First-principles data

cubic ZnIrCrTi (F-43m, no. 216), -1% strain applied along the [001] axis by WC => atomic orbital magnetic moment (most magnetic element) 0.044 μB
FePt3 (I4/mmm), +1.5% biaxial strain in the (001) plane by LDA => atomic orbital magnetic moment (most magnetic element) 0.096 μB, energy difference ΔE with respect to the unstrained lattice 5.862 meV/atom, ⟨σ∥⟩ (tension positive) 4.431 GPa
tetragonal AgNi2Fe (P4/mmm, no. 123), in the FePd2Ag lattice by PBEsol => atomic orbital magnetic moment (most magnetic element) 0.065 μB
orthorhombic NiIrMnV (Pmmm, no. 47) by r²SCAN (remark: doubtful) => atomic orbital magnetic moment (most magnetic element) 0.031 μB, Poisson's ratio νH in the Hill approximation 0.290, longitudinal wave velocity of the polycrystalline aggregate 5.269 km/s, transverse sound velocity vt of the polycrystalline aggregate 2.865 km/s, Debye temperature from elastic constants 407.0 K
cubic AlMnRuZr (F-43m, no. 216), -1.6% strain applied along the [001] axis by PBEsol => atomic orbital magnetic moment (most magnetic element) 0.064 μB, energy difference ΔE with respect to the unstrained lattice 2.045 meV/atom, applied uniaxial stress (σ > 0 for tension) -2.797 GPa
trigonal Pd2Co3Ge3 (P3m1, no. 156) by r2SCAN+rVV10 (remark: doubtful) => atomic orbital magnetic moment (most magnetic element) 0.072 μB
trigonal Ni2Fe (P-3m1, no. 164) by PBEsol => atomic orbital magnetic moment (most magnetic element) 0.065 μB
Hf5Mn4Cu (P4/mmm) by LDA => atomic orbital magnetic moment (most magnetic element) 0.003 μB, Poisson's ratio νH in the Hill approximation 0.359, longitudinal wave velocity of the polycrystalline aggregate 4.324 km/s, transverse sound velocity vt of the polycrystalline aggregate 2.027 km/s, Debye temperature from elastic constants 275.9 K